{"formula": "MnZnCl4", "sg": "C2/m", "case": "sheet, 1 layer", "xc": "r²SCAN+rVV10", "remark": "doubtful: it includes the strain energy of another functional's geometry", "formation energy [eV/atom]": -1.5}
{"formula": "TiAlC2", "sg": "R-3m", "xc": "PET-OMAD-S (machine-learned potential)", "formation energy [eV/atom]": -0.2}
{"formula": "In4GaAs2Sb3", "sg": "Cm", "xc": "PBE+D3", "formation energy [eV/atom]": -0.2}
{"formula": "IrCuAl4", "sg": "I422", "xc": "PBEsol", "formation energy [eV/atom]": -0.4}
{"formula": "Ni2Cu5", "sg": "C2/m", "xc": "r²SCAN", "formation energy [eV/atom]": 0.0}
{"formula": "Ge7Si5", "sg": "C2", "xc": "PBEsol", "formation energy [eV/atom]": 0.0}
{"formula": "TiCuAl", "sg": "P3m1", "xc": "LDA", "remark": "doubtful: it includes the strain energy of another functional's geometry", "formation energy [eV/atom]": 0.0}
{"formula": "ordered Cd0.5Zn0.5O", "sg": "Cmmm", "xc": "PBEsol", "formation energy [eV/atom]": -1.2}
{"formula": "In2Ga2Te3Se", "case": "sheet", "xc": "PBEsol", "formation energy [eV/atom]": -0.3}
{"formula": "B2NP", "sg": "P3m1", "xc": "MACE-MPA-0 (machine-learned potential)", "formation energy [eV/atom]": -0.3}
{"formula": "CuInHfO4", "sg": "Imma", "xc": "r²SCAN", "remark": "doubtful: a reported test of magnetic order or of stability may not show what is said of it", "formation energy [eV/atom]": -2.3}
{"formula": "Mg6SbP2As", "sg": "C2/m", "xc": "PBEsol", "formation energy [eV/atom]": -0.4}